## Ag₈P₂Sb (C2/m)
HSE06 results
density of states within about 0.4 eV of the Fermi energy: 0.176 states/eV per atom

## V₂S₅ (vanadium pentasulfide) (P2₁/m), +1% uniaxial strain parallel to [010]
rMS-RPBEl results
density of states within about 0.4 eV of the Fermi energy: 0.191 states/eV per atom

## BiInSb₂Te₆ (C2), ordering with C2 symmetry, 58% of pairs unlike
TM results
density of states within about 0.4 eV of the Fermi energy: 0.452 states/eV per atom

## Cu₁₂In₃Sn (P4/mmm)
PBEsol results
lowest optical-branch frequency at the BZ center (negative for an imaginary mode): 56.09 cm⁻¹

## C₃HClTe₃ (P2₁/c)
rVV10 results
electron band mass: 0.99 m_e

## GePt₆Si₂ (Cmcm)
PET-OMAD-S (machine-learned potential) results
Hill-averaged shear modulus GH: 57.51 GPa
VRH-averaged elastic modulus E: 158.0 GPa
highest Γ-point phonon frequency of the simulation cell: 381.4 cm⁻¹
ΔE relative to the Fmmm configuration: -5.535 meV/atom
Poisson's ratio (Voigt–Reuss–Hill average): 0.374
polycrystalline P-wave velocity: 4.315 km s⁻¹

## C7H6N4Se3 (P-1)
HSE06+D3 results
calculated direct band gap: 2.548 eV

## La₄Pd₃Rh (P1̄)
r²SCAN results
first-shell La bond distance (max.): 3.308 Å

## PtTe₄Ti (P2/m), at a pressure of 0.5 GPa
LDA results
density of states within about 0.2 eV of the Fermi energy: 0.635 states/eV per atom

## IKNiO₆ (P312), ε = +2.4% along [0001], all other strain components zero
HSE06 results
calculated bandgap energy: 3.25 eV

## Al₅NiTiW (P2), -1.5% uniaxial strain parallel to [010]
PET-OMat-S (machine-learned potential) results
energy relative to the unstrained structure: 2.801 meV/atom
uniaxial stress (+ tensile, − compressive): -4.219 GPa

## NaO₂Y (P6₃/mmc)
MACE-MPA-0 (machine-learned potential) results
formation energy from the elements: -2.73 eV atom⁻¹